Computed values

compound; space group; method; result
Y2AgGa2; C2/m; r2SCAN; "average Y Bader charge 1.62 e; average Ag Bader charge -1.02 e; average Ga Bader charge -1.12 e"
Rb3Er3PuS8; R-3m; r2SCAN+rVV10; "ab-plane hole mass 1.3 m₀; hole effective mass along [001] 11 m₀"